HSE06+D3(BJ) run on CH4N2Te (P21/c) finished: computed band-gap energy = 4.0 eV
PBEsol+DMFT run on Co1 Ir1 Lu2 (P4/mmm), external pressure of 2.5 GPa finished: computed band-gap energy = 0.0 eV
rVV10 run on Nb2 Pd1 S6 (C2/m), -1.2% isotropic strain within the (010) plane finished: computed band-gap energy = 0.0 eV
r2SCAN+rVV10 run on Sn2H2Cl4 (P21/c), +2% biaxial strain in the (001) plane, other dimensions held finished: computed band-gap energy = 3.7 eV
HSE06 run on Y3Lu3Ta2O14 (C2) finished: computed band-gap energy = 5.0 eV
r2SCAN run on Cd2 Mg1 Te7 Zn4 (R3m), -0.75% isotropic strain within the (0001) plane finished: computed band-gap energy = 1.4 eV
OFR2 run on Ir1 Mg1 Sc2 (P4/mmm), +0.5% isotropic strain within the (110) plane finished: computed band-gap energy = 0.0 eV
DD-r2SCANH run on Mg1 O7 S2 (P-1) finished: computed band-gap energy = 10.8 eV